{"formula": "Si dangling bond (backed by two O and one Si) with added H near the interface of SiO2 on Si(110)", "case": "1.4 Å from interface 1 on the amorphous SiO2 side", "xc": "r2SCAN", "remark": "one site in one model; this method missed its lab check", "Si-H bond length, charge state 0 [angstrom]": 1.475, "silicon–hydrogen harmonic stretching wavenumber, charge state 0 [1/cm]": 2256, "anharmonic Si–H stretching frequency, charge state 0 [1/cm]": 2190, "harmonic Si-D stretch wavenumber at charge state 0 [1/cm]": 1623, "anharmonic Si-D stretching frequency, charge state 0 [1/cm]": 1589}